When AlBrI₂ (#8) is calculated with BEEF-vdW, the formation energy is -1.02 eV/atom.

When HfCaNa₂Te₄ (#10) is calculated with hybrid DFT (HSE06), the lowest q = 0 optical phonon frequency ν_opt (minus sign if imaginary) is 47.32 1/cm.

We ran DFT (r2SCAN) on PdIn (P63/mmc) and found that its resistivity–mean free path product in the basal plane is 9.025 10⁻¹⁶ Ω m² and its ρ0λ along c is 19.41 10⁻¹⁶ Ω m².

We ran DFT (r2SCAN) on AlHg₂CuS₄ (#121) (on the lattice of CuHg2AlSe4) (remark: doubtful: the gap is so narrow that the bands may be crossed or inverted) and found that its calculated Eg is 0.02 eV.

We ran PET-OMat-S (machine-learned potential) on MgCaGe (#216) and found that its shear modulus (VRH average) is 24.88 GPa, its VRH Young's modulus is 60.65 GPa, its elastic stiffness constant C11 is 83.42 GPa, its elastic stiffness constant C12 is 12.28 GPa, its elastic stiffness constant C44 is 19.51 GPa and its isotropic Poisson ratio (VRH) is 0.219.

We ran MS0 on Sc₂RbBr₇ (#65) and found that its formation energy is -1.86 eV/atom.

We ran hybrid DFT (HSE06) on WTa₄ (#166) (-3% uniaxial strain along [11-20]) and found that its lowest q = 0 optical phonon frequency ν_opt (minus sign if imaginary) is 127.1 1/cm.

We ran PET-OMAD-S (machine-learned potential) on AlGa₂BSb₄ (#111) and found that its mean atomic volume is 25.7 Å³/atom.

We ran DFT (PBEsol) on AgCuBaO₂ (#15) and found that its conduction-band effective mass is 0.39 m₀.

We ran hybrid DFT (HSE06) on CdBeSe₂ (#115) (-0.5% biaxial strain in the (001) plane) and found that its calculated Eg is 2.49 eV.

When ZnHgCd₂Te₄ (#25) is calculated with DFT (PBEsol), the mean atomic volume is 32.6 Å³/atom.

We ran DFT (PBEsol) on ordered Cd₀.₅Zn₀.₅S (#160) and found that its lowest q = 0 optical phonon frequency ν_opt (minus sign if imaginary) is 52.18 1/cm.

When D022 Al₃Ti (#139) is calculated with rSCAN, the density of states N(E) averaged over approximately EF ± 0.4 eV is 0.430 states/eV per atom.

We ran hybrid DFT (HSE06) on Cu₃K₂CsAs₂ (#166) and found that its mean atomic volume is 26.7 Å³/atom.

We ran r2SCAN+rVV10 on In₄SbPBi₂ (#82) (+2% biaxial strain in the (001) plane) and found that its mean atomic volume is 34.0 Å³/atom.

When MoHfSi (#46) is calculated with DFT (PBEsol), the mean atomic volume is 16.0 Å³/atom.

We ran PET-MAD-S 1.6 (machine-learned potential) on Pb₃SiGe₄ (#25) and found that its compression modulus is 49 GPa.

We ran hybrid DFT (HSE06) on Mg₂NaCsAs₂ (#99) and found that its calculated Eg is 1.40 eV.

We ran DD-r2SCANH on Cs₂KF₃ (#139) and found that its calculated minimum direct band gap is 8.083 eV.

We ran PET-OMat-S (machine-learned potential) on Al₃AgNi₂ (#123) and found that its compression modulus is 131 GPa.

When Zn₄HgSeTe₄ (#8) (+1.5% biaxial strain in the (001) plane) is calculated with DSH, the calculated minimum direct band gap is 1.627 eV.

When SnO2 (C2/m) is calculated with SCAN (remark: doubtful: it includes the strain energy of another functional's geometry), the formation energy is -1.87 eV/atom. Experiment gives SnO2 (rutile, P42/mnm) a formation enthalpy of -138.8 kcal/mol.

We ran DFT (PBEsol) on Hf2Ge (I4/mcm) (+4.5% uniaxial strain along [100], other dimensions held) (remark: doubtful) and found that its density of states N(E) averaged over approximately EF ± 0.2 eV is 0.372 states/eV per atom.

We ran DFT (PBEsol) on PbIn₂SrCl₆ (#146) and found that its mean atomic volume is 32.6 Å³/atom.